Computed values

a 2-atom Sn cluster on monolayer MoS2, lowest form found, unreacted with the surface by DFT-PBEsol (remark: the same calculation in r2SCAN+rVV10 missed its lab check; the program warned about an electronic state) => E_bind per atom, free-atom reference (positive = stable) 2.12 eV
amorphous In-Ga mixed oxide with a molar In-to-Ga ratio of 3:1, O atom (neighbours Ga at 1.78 Å (which has 4 O), In at 2.15 Å (6 O), In at 2.15 Å (5 O); 3.81 Å from the defect) at interstitial H (charge -1; as H on metal; nearest metals In at 1.8 Å, In at 1.9 Å, Ga at 3.1 Å, In at 3.2 Å and In at 3.4 Å) by DFT-r2SCAN (remark: such values missed their lab check; a learned potential made the glass; usually not the lowest form at this charge; includes a lasting rearrangement of the glass) => ¹⁷O NMR quadrupolar coupling parameter C_Q 4.35 MHz, asymmetry parameter η of the electric field gradient tensor 0.68